Computed values

- amorphous InGaZnO_x (In/Ga/Zn molar ratio 1/2/1), Zn atom (bonded to 3 O and 1 H; to 4 O without the defect; 1.67 Å from the defect) at an O vacancy holding one H (charge -1; as H on metal; the missing O was bonded to 1 In, 1 Ga and 1 Zn; nearest metals Zn at 1.7 Å, Ga at 1.9 Å, In at 2.6 Å, Ga at 3.0 Å and Ga at 3.4 Å): r2SCAN (remark: not checked against measurements; a learned potential made the glass; it may ionize in a larger cell; metals trap two of the electrons, and in HSE06 such forms are almost never as stable as charge +1; without the cell's charged background, about 0.2 eV higher per unit of positive charge; with the core hole its sign may differ) initial-state Zn 1s binding-energy shift (relative to its element's mean in the defect-free film) 0.17 eV, initial-state Zn 1s binding-energy shift (relative to the same atom without the defect) 0.63 eV
- amorphous GaZnO_x (Ga/Zn = 1/2), Zn atom (bonded to 4 O; 2.20 Å from the defect) at an O vacancy (charge +2; the missing O was bonded to 4 Zn; nearest metals Zn at 2.2 Å, Zn at 2.6 Å, Zn at 2.8 Å, Ga at 3.1 Å and Zn at 3.3 Å): r2SCAN (remark: not checked against measurements; a learned potential made the glass; includes a lasting rearrangement of the glass; without the cell's charged background, about 0.2 eV higher per unit of positive charge; with the core hole its sign may differ) initial-state Zn 1s binding-energy shift (relative to its element's mean in the defect-free film) 0.41 eV, initial-state Zn 1s binding-energy shift (relative to the same atom without the defect) 0.31 eV
- amorphous InGaZnO_x (In/Ga/Zn molar ratio 2/1/3), Zn atom (bonded to 4 O; 3.65 Å from the defect) at an O vacancy holding one H (charge +1; as H on metal; the missing O was bonded to 1 In and 2 Zn; nearest metals Zn at 1.8 Å, In at 2.0 Å, Zn at 2.6 Å, Zn at 3.4 Å and Zn at 3.4 Å): r2SCAN (remark: not checked against measurements; a learned potential made the glass; without the cell's charged background, about 0.2 eV higher per unit of positive charge; with the core hole its sign may differ) initial-state Zn 1s binding-energy shift (relative to its element's mean in the defect-free film) -0.14 eV, initial-state Zn 1s binding-energy shift (relative to the same atom without the defect) -0.03 eV
- amorphous InZnO_x (In/Zn = 1/2), Zn atom (neighbours O at 1.87, 1.95 and 2.14 Å; H at 1.57 Å; nearest metal Zn at 2.82 Å; 1.57 Å from the defect) at interstitial H (charge -1; as H on metal; nearest metals Zn at 1.6 Å, In at 1.9 Å, Zn at 2.1 Å, Zn at 2.6 Å and Zn at 3.2 Å): r2SCAN (remark: not checked against measurements; a learned potential made the glass; usually not the lowest form at this charge; without the cell's charged background, about 0.2 eV higher per unit of positive charge; with the core hole its sign may differ) initial-state Zn 1s binding-energy shift (relative to its element's mean in the defect-free film) 0.34 eV, initial-state Zn 1s binding-energy shift (relative to the same atom without the defect) 0.15 eV
- amorphous InGaZnO_x (In/Ga/Zn molar ratio 5/1/6), Zn atom (bonded to 4 O; 3.32 Å from the defect) at an O vacancy (charge 0; the missing O was bonded to 1 In, 1 Ga and 2 Zn; nearest metals Ga at 1.4 Å, Zn at 1.6 Å, Zn at 1.7 Å, In at 2.7 Å and Zn at 3.3 Å): r2SCAN (remark: not checked against measurements; a learned potential made the glass; with the core hole its sign may differ) initial-state Zn 1s binding-energy shift (relative to its element's mean in the defect-free film) 0.32 eV, initial-state Zn 1s binding-energy shift (relative to the same atom without the defect) -0.04 eV
- amorphous InZnO_x (In/Zn = 1/1), Zn atom (bonded to 5 O; 3.56 Å from the defect) at an O vacancy with one H 4.2 Å away (charge +1; as H on metal; the missing O was bonded to 3 In and 1 Zn; the metals nearest to the vacant site are In at 2.0 Å, In at 2.3 Å, In at 2.5 Å, Zn at 2.6 Å and Zn at 2.6 Å): r2SCAN (remark: not checked against measurements; a learned potential made the glass; without the cell's charged background, about 0.2 eV higher per unit of positive charge; with the core hole its sign may differ) initial-state Zn 1s binding-energy shift (relative to its element's mean in the defect-free film) -0.16 eV, initial-state Zn 1s binding-energy shift (relative to the same atom without the defect) 0.10 eV
- amorphous GaZnO_x (Ga/Zn = 1/1), Zn atom (bonded to 4 O; 3.61 Å from the defect) at an O vacancy (charge 0; the missing O was bonded to 1 Ga and 3 Zn; nearest metals Zn at 1.6 Å, Ga at 1.6 Å, Zn at 1.8 Å, Ga at 3.0 Å and Zn at 3.0 Å): r2SCAN (remark: not checked against measurements; a learned potential made the glass; with the core hole its sign may differ) initial-state Zn 1s binding-energy shift (relative to its element's mean in the defect-free film) -0.31 eV, initial-state Zn 1s binding-energy shift (relative to the same atom without the defect) 0.05 eV
- amorphous InZnO_x (In/Zn = 2/1), Zn atom (bonded to 4 O; 3.58 Å from the defect) at interstitial H (charge -1; as H on metal; nearest metals In at 1.8 Å, In at 2.0 Å, Zn at 2.9 Å, Zn at 3.1 Å and In at 3.4 Å): r2SCAN (remark: not checked against measurements; a learned potential made the glass; usually not the lowest form at this charge; without the cell's charged background, about 0.2 eV higher per unit of positive charge; with the core hole its sign may differ) initial-state Zn 1s binding-energy shift (relative to its element's mean in the defect-free film) -0.46 eV, initial-state Zn 1s binding-energy shift (relative to the same atom without the defect) -0.32 eV
- amorphous GaZnO_x (Ga/Zn = 1/5), Zn atom (bonded to 4 O; 3.23 Å from the defect) at interstitial H (charge -1; as H on metal; nearest metals Zn at 1.7 Å, Zn at 1.7 Å, Ga at 2.9 Å, Zn at 3.2 Å and Zn at 3.2 Å): r2SCAN (remark: not checked against measurements; a learned potential made the glass; usually not the lowest form at this charge; without the cell's charged background, about 0.2 eV higher per unit of positive charge; with the core hole its sign may differ) initial-state Zn 1s binding-energy shift (relative to its element's mean in the defect-free film) -0.09 eV, initial-state Zn 1s binding-energy shift (relative to the same atom without the defect) -0.30 eV
- amorphous InZnO_x (In/Zn = 1/5), Zn atom (bonded to 4 O; 2.90 Å from the defect) at interstitial H (charge +1; as a hydroxyl; nearest metals Zn at 2.3 Å, Zn at 2.4 Å, In at 2.5 Å, In at 2.7 Å and Zn at 2.9 Å): r2SCAN (remark: not checked against measurements; a learned potential made the glass; without the cell's charged background, about 0.2 eV higher per unit of positive charge; with the core hole its sign may differ) initial-state Zn 1s binding-energy shift (relative to its element's mean in the defect-free film) 0.07 eV, initial-state Zn 1s binding-energy shift (relative to the same atom without the defect) -0.02 eV
- amorphous InGaZnO_x (In/Ga/Zn molar ratio 1/3/6), Zn atom (bonded to 4 O; 2.94 Å from the defect) at interstitial H (charge +1; as a hydroxyl; nearest metals Zn at 2.4 Å, Zn at 2.4 Å, Zn at 2.5 Å, In at 2.8 Å and Ga at 2.8 Å): r2SCAN (remark: not checked against measurements; a learned potential made the glass; includes a lasting rearrangement of the glass; without the cell's charged background, about 0.2 eV higher per unit of positive charge; with the core hole its sign may differ) initial-state Zn 1s binding-energy shift (relative to its element's mean in the defect-free film) -0.04 eV, initial-state Zn 1s binding-energy shift (relative to the same atom without the defect) -0.04 eV
- amorphous InGaZnO_x (In/Ga/Zn molar ratio 1/1/2), Zn atom (bonded to 4 O; 2.59 Å from the defect) at interstitial H (charge -1; as H on metal; nearest metals Zn at 1.7 Å, Ga at 1.7 Å, Zn at 2.6 Å, Ga at 3.2 Å and In at 3.3 Å): r2SCAN (remark: not checked against measurements; a learned potential made the glass; usually not the lowest form at this charge; includes a lasting rearrangement of the glass; without the cell's charged background, about 0.2 eV higher per unit of positive charge; with the core hole its sign may differ) initial-state Zn 1s binding-energy shift (relative to its element's mean in the defect-free film) -0.14 eV, initial-state Zn 1s binding-energy shift (relative to the same atom without the defect) 0.14 eV
- amorphous InGaZnO_x (In/Ga/Zn molar ratio 3/1/1), Zn atom (bonded to 4 O; 2.85 Å from the defect) at an O vacancy with one H 2.7 Å away (charge -1; as H on metal; the missing O was bonded to 4 In; the metals nearest to the vacant site are In at 1.9 Å, In at 2.3 Å, In at 2.6 Å, In at 2.7 Å and In at 2.8 Å): r2SCAN (remark: not checked against measurements; a learned potential made the glass; it may ionize in a larger cell; metals trap two of the electrons, and in HSE06 such forms are almost never as stable as charge +1; without the cell's charged background, about 0.2 eV higher per unit of positive charge; with the core hole its sign may differ) initial-state Zn 1s binding-energy shift (relative to its element's mean in the defect-free film) 0.26 eV, initial-state Zn 1s binding-energy shift (relative to the same atom without the defect) -0.02 eV
- amorphous GaZnO_x (Ga/Zn = 2/1), Zn atom (bonded to 4 O; 3.47 Å from the defect) at interstitial H (charge +1; as a hydroxyl; nearest metals Ga at 2.4 Å, Ga at 2.5 Å, Zn at 2.5 Å, Ga at 2.6 Å and Ga at 3.4 Å): r2SCAN (remark: not checked against measurements; a learned potential made the glass; includes a lasting rearrangement of the glass; without the cell's charged background, about 0.2 eV higher per unit of positive charge; with the core hole its sign may differ) initial-state Zn 1s binding-energy shift (relative to its element's mean in the defect-free film) 0.33 eV, initial-state Zn 1s binding-energy shift (relative to the same atom without the defect) 0.07 eV
- amorphous In-Ga-Zn oxide (In:Ga:Zn = 1:1:4), Zn atom (bonded to 4 O; 3.93 Å from the defect) at interstitial H (charge +1; as a hydroxyl; nearest metals Zn at 2.4 Å, Zn at 2.5 Å, Zn at 2.5 Å, Zn at 2.7 Å and In at 3.2 Å): r2SCAN (remark: not checked against measurements; a learned potential made the glass; without the cell's charged background, about 0.2 eV higher per unit of positive charge; with the core hole its sign may differ) initial-state Zn 1s binding-energy shift (relative to its element's mean in the defect-free film) 0.08 eV, initial-state Zn 1s binding-energy shift (relative to the same atom without the defect) 0.30 eV
- amorphous InZnO_x (In/Zn = 1/3), Zn atom (bonded to 4 O; 3.66 Å from the defect) at interstitial H (charge +1; as a hydroxyl; nearest metals Zn at 2.2 Å, Zn at 2.3 Å, Zn at 2.5 Å, Zn at 2.7 Å and Zn at 2.7 Å): r2SCAN (remark: not checked against measurements; a learned potential made the glass; without the cell's charged background, about 0.2 eV higher per unit of positive charge; with the core hole its sign may differ) initial-state Zn 1s binding-energy shift (relative to its element's mean in the defect-free film) 0.18 eV, initial-state Zn 1s binding-energy shift (relative to the same atom without the defect) 0.06 eV
- a-InGaZnO₄ model prepared by cooling at 270 K/ps, Zn atom (with a share of the trapped electrons; neighbours O at 1.91 and 1.93 Å; nearest metal In at 2.61 Å; 1.48 Å from the defect) at an O vacancy with one H 3.6 Å away (charge -1; as H on metal; the missing O was bonded to 2 In and 1 Ga; the metals nearest to the vacant site are Zn at 1.5 Å, In at 1.9 Å, Zn at 2.1 Å, Zn at 2.6 Å and Ga at 3.0 Å): r2SCAN (remark: not checked against measurements; a learned potential made the glass; metals trap two of the electrons, and in HSE06 such forms are almost never as stable as charge +1; includes a lasting rearrangement of the glass; without the cell's charged background, about 0.2 eV higher per unit of positive charge; with the core hole its sign may differ) initial-state Zn 1s binding-energy shift (relative to its element's mean in the defect-free film) 1.13 eV, initial-state Zn 1s binding-energy shift (relative to the same atom without the defect) 1.07 eV
- amorphous InGaZnO_x (In/Ga/Zn molar ratio 2/1/2), Zn atom (bonded to 4 O; 2.49 Å from the defect) at interstitial H (charge +1; as a hydroxyl; nearest metals Zn at 2.4 Å, Zn at 2.5 Å, Zn at 2.5 Å, In at 2.6 Å and In at 3.0 Å): r2SCAN (remark: not checked against measurements; a learned potential made the glass; includes a lasting rearrangement of the glass; without the cell's charged background, about 0.2 eV higher per unit of positive charge; with the core hole its sign may differ) initial-state Zn 1s binding-energy shift (relative to its element's mean in the defect-free film) -0.33 eV, initial-state Zn 1s binding-energy shift (relative to the same atom without the defect) -0.26 eV
- amorphous InGaZnO_x (In/Ga/Zn molar ratio 5/1/3), Zn atom (neighbours O at 2.08, 2.09, 2.13, 2.27 and 2.33 Å; H at 1.73 Å; nearest metal In at 2.88 Å; 1.73 Å from the defect) at two interstitial H from a split H2 (charge 0; as one H on metal and a hydroxyl; the metals nearest to either H are Zn at 1.7 Å, Zn at 2.0 Å, In at 2.5 Å, In at 2.6 Å and In at 2.6 Å): r2SCAN (remark: not checked against measurements; a learned potential made the glass; with the core hole its sign may differ) initial-state Zn 1s binding-energy shift (relative to its element's mean in the defect-free film) 0.05 eV, initial-state Zn 1s binding-energy shift (relative to the same atom without the defect) 0.04 eV
- amorphous InZnO_x (In/Zn = 5/1), Zn atom (bonded to 4 O; 3.17 Å from the defect) at interstitial H (charge +1; as a hydroxyl; nearest metals Zn at 2.5 Å, In at 2.6 Å, In at 2.6 Å, In at 3.0 Å and Zn at 3.2 Å): r2SCAN (remark: not checked against measurements; a learned potential made the glass; without the cell's charged background, about 0.2 eV higher per unit of positive charge; with the core hole its sign may differ) initial-state Zn 1s binding-energy shift (relative to its element's mean in the defect-free film) -0.07 eV, initial-state Zn 1s binding-energy shift (relative to the same atom without the defect) 0.06 eV
- amorphous In-Ga-Zn oxide (In:Ga:Zn = 1:4:1), Zn atom (bonded to 4 O; 2.86 Å from the defect) at interstitial H (charge -1; as H on metal; nearest metals Ga at 1.6 Å, Zn at 2.4 Å, Ga at 2.8 Å, Zn at 2.9 Å and Ga at 3.0 Å): r2SCAN (remark: not checked against measurements; a learned potential made the glass; usually not the lowest form at this charge; without the cell's charged background, about 0.2 eV higher per unit of positive charge; with the core hole its sign may differ) initial-state Zn 1s binding-energy shift (relative to its element's mean in the defect-free film) -0.07 eV, initial-state Zn 1s binding-energy shift (relative to the same atom without the defect) 0.05 eV
- amorphous In-Ga-Zn oxide (In:Ga:Zn = 2:1:1), Zn atom (bonded to 4 O; 3.64 Å from the defect) at an O vacancy holding one H (charge -1; as H on metal; the missing O was bonded to 1 In, 1 Ga and 1 Zn; nearest metals Zn at 1.5 Å, Ga at 1.8 Å, In at 2.0 Å, Ga at 2.7 Å and Zn at 3.5 Å): r2SCAN (remark: not checked against measurements; a learned potential made the glass; the structure isn't a minimum in HSE06; it may ionize in a larger cell; metals trap two of the electrons, and in HSE06 such forms are almost never as stable as charge +1; without the cell's charged background, about 0.2 eV higher per unit of positive charge; with the core hole its sign may differ) initial-state Zn 1s binding-energy shift (relative to its element's mean in the defect-free film) -0.18 eV, initial-state Zn 1s binding-energy shift (relative to the same atom without the defect) -0.02 eV